## rock-salt TaC in Fm-3m, -0.8% uniaxial strain along [110]
MGGAC results
computed band gap: 0.0 eV